DFT results

r2SCAN-D4//PBE0-D3(BJ) run on gas-phase reaction ZnH(NEt2) → ZnH(NHEt) + C2H4 (remark: not checked against measurements) finished: ΔH‡_298K for a single step = 261.2 kJ mol⁻¹
PBE0-D3(BJ)//ωB97X-D3(BJ) run on gas-phase abstraction reaction of SiH2Cl2 with CF3 to give SiHCl2 and CHF3 (remark: the same calculation in ωB97M-V missed its lab check on activation energies) finished: enthalpic barrier at 298 K from infinitely separated reactants along the doublet reaction path = 7.6 kJ mol⁻¹
PBE0-D3(BJ) run on the gas-phase reaction TeH(OEt) → Te + EtOH (remark: not checked against measurements; the products need a change of spin) finished: ΔH‡_298K for a single step = 151.9 kJ mol⁻¹, S_TS − S_reactants at 298 K and 1 bar, single step = -8 J/(mol K)
CCSD(T)//PBE0-D3(BJ) run on gas-phase reaction SnMe3(NHEt) → SnMe3(NH2) + C2H4 (remark: not checked against measurements) finished: ΔH‡_298K for a single step = 257.0 kJ mol⁻¹
PBE0-D3(BJ) run on gas-phase reaction CF3CHCHC(CF3)O → CF2CCHC(CF3)O + HF (remark: the same calculation in ωB97M-V missed its lab check on main-group barriers) finished: activation enthalpy ΔH‡ at 298 K, one step = 308.2 kJ mol⁻¹, transition-state entropy relative to reactants at 298 K and 1 bar, one step = 2 J/(mol K)
r2SCAN-D4//PBE0-D3(BJ) run on gas-phase reaction PH2(NiPr2) → PH + HNiPr2 (remark: not checked against measurements; the products need a change of spin) finished: ΔH‡_298K for a single step = 198.5 kJ mol⁻¹
ωB97M(2)//PBE0-D3(BJ) run on gas-phase reaction BCl3 + HF → BFCl2 + HCl (remark: not checked against measurements; the barrier from the reactants' complex may be much higher) finished: one-step barrier height in enthalpy at 298 K with respect to the free reactants = 65.4 kJ mol⁻¹
r2SCAN-D4//ωB97X-D3(BJ) run on formation of Ru(OH)2F4 from RuOF4 and H2O via gas-phase addition (remark: not checked against measurements; spin-contaminated) finished: transition-state enthalpy relative to the separated reactants at 298 K for the triplet pathway = 73.5 kJ mol⁻¹
r2SCAN-D4//PBE0-D3(BJ) run on the gas-phase reaction Zr(NHEt)(NMe2)3 → ZrH(NMe2)3 + HN=CHMe (remark: not checked against measurements; the saddle lies below the separated products) finished: ΔH‡_298K for a single step = 155.0 kJ mol⁻¹
ωB97M-V//PBE0-D3(BJ) run on gas-phase reaction PH2(NEtMe) → PH + HNEtMe (remark: not checked against measurements; the saddle lies below the separated products; the products need a change of spin) finished: ΔH‡_298K for a single step = 215.1 kJ mol⁻¹, ΔG^‡ for one step at 298 K, 1 bar = 216 kJ mol⁻¹, ΔG^‡ for one step at 500 K, 1 bar = 217 kJ mol⁻¹, ΔG^‡ for one step at 700 K, 1 bar = 217 kJ mol⁻¹
ωB97M-V//ωB97X-D3(BJ) run on the gas-phase oxidative addition NbCp(CO)3 + Si2H6 → Nb(SiH3)2Cp(CO)3 (remark: this method missed its lab check on activation energies) finished: activation enthalpy at 298 K relative to the separated reactants on the singlet surface = -19.0 kJ mol⁻¹
PBE0-D3(BJ) run on the gas-phase reaction HfCl3(NEt2) → HfCl3(NHEt) + C2H4 (remark: not checked against measurements) finished: ΔH‡_298K for a single step = 315.5 kJ mol⁻¹, S_TS − S_reactants at 298 K and 1 bar, single step = 0 J/(mol K)